Formula, Space group, Theory, Result
orthorhombic Hf4NiN2, Cmcm, DFT-r2SCAN, volume 14.4 Å³/atom
(110) monoclinic palladium diselenide surface, C2/c, DFT-r2SCAN, surface energy 0.65 J/m2